1. amorphous SiBCN with 8% H (modelled as Si28B24N54C8H10), reaction B-C + H2 → B-H + H-C of one molecule with one B-C bond, at one 1.64 Å bond picked for a low transition state, with the attacked B bonded to 1 N and 2 C, and the leaving C to 2 B and 2 Si at angles of 91°, 117° and 121° to the bond: transition-state theory on r2SCAN+rVV10 (remark: not checked against measurements; the glass is a bond-switching model; other bonds change too; no tunnelling or back reaction) log10 of the prefactor in s⁻¹ (including the zero-point term, 25 °C) 8.7, log10 of the prefactor in s⁻¹ (including the zero-point term, 400 °C) 9.1, log10 of the prefactor in s⁻¹ (including the zero-point term, 900 °C) 9.1
2. isolated neutral C–Ne atom pair, lowest electronic state located, positive if the negative end points away from Ne: scalar-relativistic r2SCAN dipole moment (0.7 Å apart) 5.37 D, dipole moment (0.8 Å apart) 5.21 D, dipole moment (0.9 Å apart) 4.89 D, dipole moment (1 Å apart) 4.55 D, dipole moment (1.1 Å apart) 4.19 D, dipole moment (1.2 Å apart) 3.77 D
3. P42/nmc tetragonal ZrO₂, Mg on 9.38% of cation sites, compensating O vacancies on 4.69% of O sites, zero external stress, random alloy modelled by one Zr₂₉Mg₃O₆₁ SQS: DFT-HSE06 (remark: the same calculation in r2SCAN+rVV10 missed its lab check; the tetragonal cell is distorted, and is tetragonal only on average) mean static permittivity (at fixed strain) 34.3, lowest principal static permittivity (at fixed strain) 23.3, middle principal static permittivity (at fixed strain) 34.2, highest principal static permittivity (at fixed strain) 45.3
4. bare Si(100), with buckled dimers (p(2×2)) versus dried amorphous SiO2, with strained, exposed Si and 1.4 free OH per nm², initial uptake of GeH4 with no inhibitor, precursor at 10 Pa: transition-state theory on HSE06-D3(BJ)//r2SCAN+rVV10 (no better than guessing on published processes) (remark: r2SCAN+rVV10 missed its lab check on sticking probabilities; first steps on ideal surfaces, not a film's selectivity; one patch of a glass that a learned potential made; the limits are for a further step that takes 1 s or no time; the slab has a lower form; this approach missed its lab check on selectivity; uptake on bare Si may be too low) lower limit of log10 of the uptake rate on bare Si over that on dried SiO2 (400 °C) 4.0, lower limit of log10 of the uptake rate on bare Si over that on dried SiO2 (500 °C) 3.6, lower limit of log10 of the uptake rate on bare Si over that on dried SiO2 (600 °C) 2.9, upper limit of log10 of the uptake rate on bare Si over that on dried SiO2 (400 °C) 7.5, upper limit of log10 of the uptake rate on bare Si over that on dried SiO2 (500 °C) 7.0, upper limit of log10 of the uptake rate on bare Si over that on dried SiO2 (600 °C) 6.8
5. LuAg4 (I4/m), r2SCAN structure: r2SCAN + spin-orbit coupling mean Fermi velocity 8.04 ×10⁵ m/s
6. cubic yttria (Ia3̄), missing O atom (VO), net magnetization 0 μB (q = +2), 1 μB (q = +1): DD-r2SCAN (remark: such barriers missed their lab check, and real ones can be far lower) Marcus capture barrier (electron capture at charge +2) 1.03 eV
7. Cu(H₂O)₄+ + N₂H₄ = Cu(N₂H₄)(H₂O)₃+ + H₂O (aqueous), ligand, in any protonation state: hydrazine: r2SCAN-D4/SMD//B3LYP-D4 with 12 explicit outer waters (remark: the same calculation in ωB97M-V/SMD missed its lab check; the method's mean absolute error on like measurements is 1.9 log units) log10 of the binding constant at 25 °C 6.2
8. amorphous HfO₂ film surface with an areal OH density of 6.7/nm², reaction MoO2Br2 → MoO2Br* + Br*, surface cell area 1.19 nm²: ωB97M-V//r2SCAN+rVV10 (remark: r2SCAN+rVV10 missed its lab check on barriers; a lower path may exist; one patch of a glass that a learned potential made; other bonds change too; the saddle may be that of another motion) activation barrier (from the adsorbed state) 0.66 eV, transition-state energy (relative to the separated reactants) -1.38 eV
9. gaseous HfMeF3⁻, doublet, anion of: trifluoro(methyl)hafnium: ωB97X-D3(BJ) Hf-C distance 2.273 Å, shortest Hf-F distance (center to ligand) 1.969 Å, longest Hf-F distance (center to ligand) 1.985 Å, smallest C-Hf-F angle 91 degrees, largest C-Hf-F angle 129 degrees, smallest F-Hf-F angle 96 degrees
10. the aqueous cleavage of the Si-N bond of Si(OH)3-N(SiH3)2 (a cluster model of silicon nitride) by HF with H3O⁺, 3 further explicit waters, etchant at 1 mol/L, its parts already together, associative path: ωB97M-V/SMD//B3LYP-D4 (remark: this method missed its lab check; ωB97M-V's Si-N barriers are far below those from measured etch rates) gas-phase electronic part of the Gibbs energy barrier at 25 °C -105.1 kJ/mol, continuum solvation part of the Gibbs energy barrier at 25 °C 91.1 kJ/mol, zero-point part of the Gibbs energy barrier at 25 °C 10.5 kJ/mol, thermal enthalpy part of the Gibbs energy barrier at 25 °C -0.1 kJ/mol, entropic (-TΔS) part of the Gibbs energy barrier at 25 °C 56.8 kJ/mol
11. triclinic iridium ditelluride, structure optimized with r2SCAN, axes chosen so that c > b > a: LAK + Boltzmann transport with a constant mean free path (remark: not checked against measurements; without dispersion, so weakly bound layers or chains may lie too far apart) transverse orbital magnetoresistance Δρ/ρ (averaged over three axes, with field times mean free path at 100 T nm) 3.2 %, transverse orbital magnetoresistance Δρ/ρ (averaged over three axes, with field times mean free path at 1000 T nm) 81 %, longitudinal orbital magnetoresistance Δρ/ρ (averaged over three axes, with field times mean free path at 100 T nm) 1.6 %, longitudinal orbital magnetoresistance Δρ/ρ (averaged over three axes, with field times mean free path at 1000 T nm) 28 %
12. 0.25 ML O(hcp)/Ru(0001)-(2×2), surface Ru atom (bonded to O and 9 Ru, and to F of the adsorbate; 1.1 Å below the adsorbate-free surface's top heavy atom) beside intact adsorbed MoF6, θ = 0.99 nm⁻²: r2SCAN on r2SCAN+rVV10 geometries (remark: partly dissociated, with a bond stretched by over 18%) Bader charge of Ru (ground state) 0.43 e, Bader charge of Ru (with the core hole, counting its charge) 0.10 e